Calculated properties

Compound, Space group, System, Method, Remark, Result
Zr6CoAl2, "P-62m, #189", -, DFT-r2SCAN, the magnetic order is undecided, maximum atomic magnetic moment μ_max 0.11 Bohr magnetons; saturation magnetization 0.08 T; magnitude of the spin polarisation of the Fermi-level density of states 12 %; energy change from FM to the most stable non-FM ordering 3 meV per magnetic atom
clinopyroxene NaInGe2O6, -, (110)-oriented surface, DFT-r2SCAN, -, surface formation energy 0.89 J m⁻²
ErTiGe, "P4/nmm, #129", -, DFT-r2SCAN, -, lowest E_f (antisite pair) 1.55 eV
half-Heusler ZrCoBi, -, -, r2SCANh, -, volume per atom 19.5 Å3/atom
TaNbC2, R-3m, -, DFT-r2SCAN, -, shear elastic modulus 224 GPa; modulus of elasticity 547 GPa
In5Bi2Te, "I4/mcm, #140", (001)-oriented surface, r2SCAN+rVV10, -, work function 4.43 eV
CuZn2GaTe4, "I-42m, #121", substitutional potassium impurity at the zinc site, "the study of a defect (r2SCAN, against HSE06's band edges)", -, "energy of formation of the defect with the Fermi energy at the gap centre, in the growth limit that favours it 2.03 eV"
LaCu4, "I-4m2, #119", -, DFT-PBEsol, -, density ρ 8.11 g/cm^3; energy relative to competing phases 9 meV per atom; electronic density of states at the Fermi level N(EF) 0.47 per eV per atom